DFT results

Calculations on ZrPd<sub>2</sub>Pt in Cmcm, orthorhombic with r2SCAN yield a density ρ of 12.86 g cm⁻³, an energy above the lowest-energy combination of other phases of -5 meV per atom, an atomization energy per atom of 5.84 eV/atom and a density of states at the Fermi energy of 0.28 per eV per atom.